formula & case & functional & remark & result \\
\hline
model SiOCH: methylated a-SiO$_{2}$, 2.8 Si-CH$_{3}$ nm⁻², 1.4 OH nm⁻² & reaction O-[C3H9Si]* + Mn(iPr-amd)2 → O-Mn(iPr-amd)* + [C3H9Si]iPr-amd (Mn(iPr-amd)2 = bis(N,N'-diisopropylacetamidinato)manganese) at a full inhibitor layer of (dimethylamino)trimethylsilane (bound by SiMe3(NMe2) + H* → SiC3H9* + C2H7N; 0.7 per nm²), 1.45 nm² cell & r2SCAN+rVV10 & not checked against measurements; one patch of a glass that a learned potential made; the slab may have a lower form & transition-state level, with the zero of energy at the separated reactants 1.11 eV; activation barrier from the adsorbed state 2.08 eV; reaction energy from the separated reactants to the adsorbed products -0.19 eV; ΔE$_{rxn}$ (separated reactants → separated products) 1.14 eV \\
amorphous HfO$_{2}$ film surface with an areal OH density of 6.7/nm² & reaction [C5H7O2]* + Hf(MeCp)2Me2 → Me* + [C5H7O2]Hf(MeCp)2Me* (Hf(MeCp)2Me2 = dimethylbis(methylcyclopentadienyl)hafnium) at a full inhibitor layer of acetylacetone (enol) (bound by Hacac + OH* → C5H7O2* + H2O; 3.3 per nm²), less one molecule per cell,, 1.19 nm² cell & r2SCAN+rVV10 & not checked against measurements; an unconfirmed saddle; one patch of a glass that a learned potential made & transition-state level, with the zero of energy at the separated reactants 1.41 eV; activation barrier from the adsorbed state 2.10 eV \\
pristine Ru(0001) & reaction HfCl4 → HfCl3* + Cl* at a full inhibitor layer of acetone (bound by acetone → C3H5O* + ½ H2; 4.4 per nm²), less one molecule per cell,, 1.57 nm² cell & r2SCAN+rVV10 & not checked against measurements; from a constrained structure, not a true saddle; the inhibitors move aside, over an unknown barrier & transition-state level, with the zero of energy at the separated reactants -1.73 eV; change in transition-state energy due to the inhibitor (inhibited − uninhibited, most favorable site on each) 1.09 eV \\
bare W(110) & reaction Mo(NtBu)2(NMe2)2 → Mo(NtBu)2(NMe2)* + NMe2* (Mo(NtBu)2(NMe2)2 = bis(tert-butylimido)bis(dimethylamido)molybdenum) at a full inhibitor layer of aniline (bound by aniline → C6H6N* + ½ H2; 2.7 per nm²), less one molecule per cell,, 1.48 nm² cell & r2SCAN+rVV10 & not checked against measurements; an unconfirmed saddle & transition-state level, with the zero of energy at the separated reactants -0.17 eV; activation barrier from the adsorbed state 1.08 eV; change in transition-state energy due to the inhibitor (inhibited − uninhibited, most favorable site on each) 5.27 eV \\
bare Cu(111) & reaction Ta(NMe2)5 → Ta(NMe2)4* + NMe2* (Ta(NMe2)5 = pentakis(dimethylamido)tantalum) at a full inhibitor layer of aniline (bound by aniline → C6H6N* + ½ H2; 5.4 per nm²), 1.48 nm² cell & rev-vdW-DF2//r2SCAN+rVV10 & not checked against measurements; a higher saddle may lie on the way; a surface atom is drawn up, over an unknown barrier; an unconfirmed saddle & transition-state level, with the zero of energy at the separated reactants 2.06 eV; activation barrier from the adsorbed state 2.62 eV; change in transition-state energy due to the inhibitor (inhibited − uninhibited, most favorable site on each) 1.69 eV \\
bare TiN(100) & reaction [C6H6N]* + TiI4 → I* + [C6H6N]TiI3* at a full inhibitor layer of aniline (bound by aniline → C6H6N* + ½ H2; 4.5 per nm²), less one molecule per cell,, 1.78 nm² cell & optB88-vdW//r2SCAN+rVV10 & not checked against measurements & transition-state level, with the zero of energy at the separated reactants -0.02 eV; activation barrier from the adsorbed state 0.82 eV \\
pristine Mo(110) & reaction MoO2Cl2 → MoO2Cl2* (between the inhibitors) at a full inhibitor layer of CF3C2H4SH (bound by CF3C2H4SH → C3H4SF3* + ½ H2; 5.9 per nm²), less one molecule per cell,, 1.54 nm² cell & optB88-vdW//r2SCAN+rVV10 & not checked against measurements; the reference layer relaxed to a lower form; the top may be a constrained point on the way into the layer & transition-state level, with the zero of energy at the separated reactants 0.10 eV; activation barrier from the adsorbed state 0.62 eV \\
amorphous MoO3 with 4.1 OH per nm² (a model of molybdenum's native oxide), carrying the product of Mo(cht)(CO)3 → Mo(cht)(CO)2* + CO & reaction Mo(cht)(CO)2* + H2 → MoH(cht)(CO)2* + H* (with that H on an atom that held the fragment), 1.46 nm² cell & optB88-vdW//r2SCAN+rVV10 & not checked against measurements; a higher saddle may lie on the way; a lower path may exist; a spin crossing wasn't calculated; one patch of a glass that a learned potential made; the precursor's own reaction is doubtful; the reference surface relaxed to a lower form; the surface rearranged as it relaxed & transition-state level, with the zero of energy at the separated reactants 1.74 eV \\
amorphous Al$_{2}$O$_{3}$ film surface with an areal OH density of 7.2/nm² & reaction MoCl5 → MoCl4* + Cl* at a full inhibitor layer of pinacolborane (bound by HBpin + H* → BC6H12O2* + H2; 2.7 per nm²), less one molecule per cell,, 1.11 nm² cell & HSE06-D3(BJ)//r2SCAN+rVV10 & not checked against measurements; from a constrained structure, not a true saddle; one patch of a glass that a learned potential made; the slab has a lower form & transition-state level, with the zero of energy at the separated reactants -0.68 eV; activation barrier from the adsorbed state 0.79 eV; change in transition-state energy due to the inhibitor (inhibited − uninhibited, most favorable site on each) 1.29 eV \\
hydroxylated monoclinic ZrO$_{2}$(-111) facet bearing 4.5 bridging OH groups per square nanometer & reaction [C5H7O2]* + Zr(NMe2)4 → NMe2* + [C5H7O2]Zr(NMe2)3* (Zr(NMe2)4 = tetrakis(dimethylamido)zirconium) at a full inhibitor layer of acetylacetone (enol) (bound by Hacac + OH* → C5H7O2* + H2O; 3.0 per nm²), 1.33 nm² cell & rev-vdW-DF2//r2SCAN+rVV10 & not checked against measurements; a higher saddle may lie on the way; an unconfirmed saddle & transition-state level, with the zero of energy at the separated reactants 2.10 eV; activation barrier from the adsorbed state 2.66 eV \\
bare CoSi2(111), ending in a Si-Co-Si trilayer & reaction Ru(tmm)(CO)3 → Ru(tmm)(CO)2* + CO* (with further changes of bonds; Ru(tmm)(CO)3 = tricarbonyl(trimethylenemethane)ruthenium), 1.10 nm² cell & rev-vdW-DF2//r2SCAN+rVV10 & r2SCAN+rVV10 missed its lab check on barriers; a higher saddle may lie on the way; a lower path may exist & transition-state level, with the zero of energy at the separated reactants -1.48 eV \\
bare Ir(111) & reaction Ru(EtCp)2 → Ru(EtCp)* + EtCp* (Ru(EtCp)2 = bis(ethylcyclopentadienyl)ruthenium) at a full inhibitor layer of (dimethylamino)trimethylsilane (bound by SiMe3(NMe2) → SiC5H14N* + ½ H2; 1.9 per nm²), 1.59 nm² cell & optB88-vdW//r2SCAN+rVV10 & not checked against measurements; a higher saddle may lie on the way; the inhibitors move aside, over an unknown barrier; the top may be a constrained point on the way into the layer & transition-state level, with the zero of energy at the separated reactants 1.78 eV; change in transition-state energy due to the inhibitor (inhibited − uninhibited, most favorable site on each) 3.72 eV \\